1. Cs2Cu2SSe [No. 38], (010) surface, film thickness 10.7 Å: r2SCAN electron affinity χ 0.90 eV
2. Mg2SeTe [P4/mmm], (110) surface, 11.4 Å film: HSEsol electron affinity χ 3.90 eV
3. SbS2 [C2/m], sheet, 2 layers: optB88-vdW electron affinity χ 3.80 eV
4. SnGeS2Se2 [No. 11], nanosheet, N = 3 layers: rVV10 (remark: doubtful) electron affinity χ 6.10 eV
5. WSSe [Pnma], sheet, 1 layer: HISS electron affinity χ 3.66 eV
6. Ag4TeO5 [I4/m], (001) surface, 7.8 Å film: HSE06 (remark: doubtful: this k-mesh is coarse for a metal) electron affinity χ 5.03 eV
7. NiBi2F8, v(F) (q = 0) center (next to 2 Ni) in a sheet, 33-atom host supercell: PBEsol electron affinity χ 4.99 eV
8. AgGaO2 [No. 33], (010) surface, film thickness 7.1 Å: r2SCAN electron affinity χ 5.29 eV
9. CoI2O6 [No. 4], (100) surface, film thickness 10.8 Å: r2SCAN electron affinity χ 3.82 eV
10. ZrTeS4, Sb(S) center (next to 2 Te and 1 Zr) in a sheet, 1/48 substitution: r2SCAN (remark: doubtful: the cells may differ in a second way, such as a distortion that only some of them made, so their differences needn't come from the stated change) electron affinity χ 5.90 eV
11. ScBi2SbSe6 [No. 8], nanosheet, 1 monolayer: r2SCAN+D3(BJ) (remark: doubtful) electron affinity χ 4.75 eV
12. ordered Hf0.2Zr0.8Se2 [No. 12], nanosheet, 1 monolayer: r2SCAN+D3(BJ)-ATM electron affinity χ 5.10 eV
13. YScIn2N4 [No. 11], (010) surface, film thickness 5.0 Å: HSE06 electron affinity χ 2.85 eV
14. Hf5S5Se3Te2 [No. 8], nanosheet, N = 2 layers: r2SCAN+D3(BJ) electron affinity χ 4.86 eV
15. CrAsTe [P213], (001) surface, 12.5 Å film: r2SCAN electron affinity χ 4.65 eV
16. CdHg2S3 [Cc], (010) surface, 12.4 Å film: HISS+SOC electron affinity χ 4.57 eV
17. KAuBr3, (100) film, about 11 Å thick (on the ordered crystal's own axes), with I for the outermost Br: optB88-vdW electron affinity χ 4.97 eV
18. Bi2Si2O7 [C2/m], (110) surface, 11.1 Å film: r2SCAN+D3(BJ)-ATM electron affinity χ 3.15 eV
19. BeCdSe2 [No. 122], (110) surface, film thickness 6.0 Å: HSEsol electron affinity χ 3.46 eV
20. CsYbI3 [No. 62], (001) surface, film thickness 8.3 Å: PBEsol electron affinity χ 2.59 eV
21. WSTe, v(W) (q = 0) center (12-fold site) in a sheet, 36-atom host supercell: MS0 electron affinity χ 4.64 eV
22. Cd2Hg2ZnTe5 [No. 119], (100) surface, film thickness 4.5 Å: BEEF-vdW electron affinity χ 3.89 eV
23. YFeO3 orthoferrite, (001) surface, film thickness 10.3 Å: r2SCAN (remark: doubtful) electron affinity χ 3.76 eV
24. Y4AlCl5 [No. 12], (010) surface, film thickness 7.5 Å: HSE06 electron affinity χ 2.57 eV
25. GaAl4AsSb4 [R3m], (11-20) surface, 6.4 Å film: r2SCAN+D3(BJ) electron affinity χ 4.84 eV
26. MgNi3F8 [No. 166], nanosheet, N = 2 layers: r2SCAN+rVV10 electron affinity χ 4.77 eV
27. SrSnTeO6 [No. 149], (11-20) surface, film thickness 10.7 Å: PBEsol electron affinity χ 5.15 eV
28. Sr2AuBi [Fm-3m], (110) surface, 5.6 Å film: r2SCAN electron affinity χ 2.73 eV
29. In2Sb2Se3Te3 [No. 12], nanosheet, N = 2 layers: rVV10 electron affinity χ 5.05 eV
30. MgMnF4 [C2/c], (010) surface, 10.8 Å film: r2SCAN electron affinity χ 2.83 eV
31. NaMnCl3 [R-3], (10-11) surface, 10.8 Å film: r2SCAN electron affinity χ 2.68 eV
32. NaC [Immm], (010) surface, 8.1 Å film: LDA electron affinity χ 2.26 eV